Calculated properties

Within HSE06 (partly with r2SCAN force constants) + T-matrix and Boltzmann transport, a Co-for-Al substitution in α-aluminium oxide (uncharged defects at 1E20/cm3, 300 K, relaxation-time approx.) (remark: the same calculation in r2SCAN missed its lab check) is found to have a phonon frequency (below which 50% of the heat is carried) of 4.7 THz and a phonon mean free path (below which 50% of the heat is carried) of 50 nm.
Ti on Si's site in 4H-SiC (P63mc) (4H polytype, quasi-cubic (k) Si site, neutral, 1e20 defects/cm³, 300 K, relaxation-time approximation) was studied in HSE06 (partly with r2SCAN force constants) + T-matrix and Boltzmann transport (remark: the same calculation in r2SCAN missed its lab check; from a small supercell, whose images affect the defect strongly), where its phonon frequency (below which 50% of the heat is carried) equals 3.3 THz and its phonon mean free path (below which 50% of the heat is carried) equals 1200 nm.
A H-for-O substitution in m-hafnium dioxide (threefold-coordinated O site, +1 charge state, free-carrier scattering neglected, defect concentration 1×10²⁰ cm⁻³, T = 300 K, RTA) was studied in PBEsol (partly with r2SCAN force constants) + T-matrix and Boltzmann transport (remark: the same calculation in r2SCAN missed its lab check on dopants that give free carriers; the defect's scattering is probably a little low; the host's anharmonic force constants fit less well than usual), where its phonon frequency (below which 50% of the heat is carried) equals 2.2 THz and its phonon mean free path (below which 50% of the heat is carried) equals 41 nm.
An As-for-B substitution in cubic boron nitride (F-43m) (uncharged defects at 1E20/cm3, 300 K, relaxation-time approx.) was studied in HSE06 (partly with r2SCAN force constants) + T-matrix and Boltzmann transport (remark: the same calculation in r2SCAN missed its lab check; from a small supercell, whose images affect the defect strongly), where its phonon frequency (below which 50% of the heat is carried) equals 5.3 THz and its phonon mean free path (below which 50% of the heat is carried) equals 270 nm.
Within PBEsol (partly with r2SCAN force constants) + T-matrix and Boltzmann transport, a W-for-Ga substitution in rhombohedral indium gallium zinc oxide (R3m) (ordered structure, +3 charge state, defect concentration 1×10²⁰ cm⁻³, 300 K, RTA, electron-phonon scattering neglected) (remark: the same calculation in r2SCAN missed its lab check on dopants that give free carriers; the defect's scattering is probably a little low; the real, disordered material conducts heat much less well) is found to have a phonon frequency (below which 50% of the heat is carried) of 1.3 THz and a phonon mean free path (below which 50% of the heat is carried) of 240 nm.
The Li interstitial in alpha-gallia (BTE-RTA, T = 300 K, q = +1, n_def = 1e20 cm⁻³, carrier-phonon scattering not included) was studied in HSE06 (partly with r2SCAN force constants) + T-matrix and Boltzmann transport (remark: the same calculation in r2SCAN missed its lab check on dopants that give free carriers; the defect's scattering is probably a little low), where its phonon frequency (below which 50% of the heat is carried) equals 2.5 THz and its phonon mean free path (below which 50% of the heat is carried) equals 61 nm.
Within PBEsol (partly with r2SCAN force constants) + T-matrix and Boltzmann transport, a Bi-for-P substitution in indium(III) phosphide (uncharged defects at 1E20/cm3, 300 K, relaxation-time approx.) (remark: the same calculation in r2SCAN missed its lab check) is found to have a phonon frequency (below which 50% of the heat is carried) of 1.5 THz and a phonon mean free path (below which 50% of the heat is carried) of 220 nm.
A substitutional S atom in cubic diamond (carbon) (BTE-RTA, T = 300 K, q = +2, n_def = 1e20 cm⁻³, carrier-phonon scattering not included) was studied in r2SCAN + T-matrix and Boltzmann transport (remark: this method missed its lab check on dopants that give free carriers), where its phonon frequency (below which 50% of the heat is carried) equals 7.2 THz and its phonon mean free path (below which 50% of the heat is carried) equals 1200 nm.
Within PBEsol (partly with r2SCAN force constants) + T-matrix and Boltzmann transport, C on Al's site in wurtzite AlN (P63mc) (charge -1, C relaxed off the site, no free-carrier scattering, 1e20 defects/cm³, 300 K, relaxation-time approximation) (remark: the same calculation in r2SCAN missed its lab check on dopants that give free carriers; the defect's scattering is probably a little low) is found to have a phonon frequency (below which 50% of the heat is carried) of 3.3 THz and a phonon mean free path (below which 50% of the heat is carried) of 500 nm.
A Sb-for-Ga substitution in gallium(III) nitride (BTE-RTA, T = 300 K, q = +2, n_def = 1e20 cm⁻³, carrier-phonon scattering not included) was studied in HSE06 (partly with r2SCAN force constants) + T-matrix and Boltzmann transport (remark: the same calculation in r2SCAN missed its lab check on dopants that give free carriers; the defect's scattering is probably a little low), where its phonon frequency (below which 50% of the heat is carried) equals 2.3 THz and its phonon mean free path (below which 50% of the heat is carried) equals 780 nm.
Within HSE06 (partly with r2SCAN force constants) + T-matrix and Boltzmann transport, an As-for-Sb substitution in aluminum antimonide (uncharged defects at 1E20/cm3, 300 K, relaxation-time approx.) (remark: the same calculation in r2SCAN missed its lab check) is found to have a phonon frequency (below which 50% of the heat is carried) of 1.4 THz and a phonon mean free path (below which 50% of the heat is carried) of 370 nm.
Within HSE06 (partly with r2SCAN force constants) + T-matrix and Boltzmann transport, a vacant O lattice site in zinc(II) oxide (uncharged defects at 1E20/cm3, 300 K, relaxation-time approx.) (remark: the same calculation in r2SCAN missed its lab check; a lower structure may have been missed; this charge state may not be the stable one) is found to have a phonon frequency (below which 50% of the heat is carried) of 1.7 THz and a phonon mean free path (below which 50% of the heat is carried) of 200 nm.
A Si-for-Ga substitution in gallium(III) arsenide (BTE-RTA, T = 300 K, q = +1, n_def = 1e20 cm⁻³, carrier-phonon scattering not included) was studied in r2SCAN + T-matrix and Boltzmann transport (remark: this method missed its lab check on dopants that give free carriers; the defect's scattering is probably a little low), where its phonon frequency (below which 50% of the heat is carried) equals 1.6 THz and its phonon mean free path (below which 50% of the heat is carried) equals 240 nm.
A Ge-for-Mg substitution in magnesia (BTE-RTA, T = 300 K, q = +2, n_def = 1e20 cm⁻³, carrier-phonon scattering not included) was studied in HSE06 (partly with r2SCAN force constants) + T-matrix and Boltzmann transport (remark: the same calculation in r2SCAN missed its lab check on dopants that give free carriers; the defect's scattering is probably a little low), where its phonon frequency (below which 50% of the heat is carried) equals 5.6 THz and its phonon mean free path (below which 50% of the heat is carried) equals 32 nm.
Within PBEsol (partly with r2SCAN force constants) + T-matrix and Boltzmann transport, a Pt-for-Si substitution in beta-silicon nitride (P63/m) (defect charge -4, Pt in a relaxed off-site position, scattering by free carriers excluded, 1e20 defects per cm³, at 300 K within the RTA) (remark: the same calculation in r2SCAN missed its lab check on dopants that give free carriers; the defect's scattering is probably a little low; this method makes the pure crystal's conductivity far too high) is found to have a phonon frequency (below which 50% of the heat is carried) of 4.8 THz and a phonon mean free path (below which 50% of the heat is carried) of 29 nm.
Pb on Ge's site in zinc-blende GeSi (F-43m) (ordered model, neutral, 1e20 defects/cm³, 300 K, relaxation-time approximation) was studied in PBEsol (partly with r2SCAN force constants) + T-matrix and Boltzmann transport (remark: the same calculation in r2SCAN missed its lab check; the real, disordered material conducts heat much less well), where its phonon frequency (below which 50% of the heat is carried) equals 1.9 THz and its phonon mean free path (below which 50% of the heat is carried) equals 150 nm.